crystal, space group, case, theory, electron affinity χ [eV]
ZnSnN2 (11-20) surface, "R3m, rhombohedral", 3.4 Å slab, DFT (PBE), 4.52
CdI2-type MgI2, -, "2D sheet, number of layers: 1", r2SCAN+D3(BJ), 2.43
orthorhombic MgGeN2, Pna21, "(100) surface, 8.2 Å film", DFT (LDA), 3.74
Mg3SSe2, P3m1, "(11-20) surface, 4.1 Å film", DFT (PBEsol), 3.34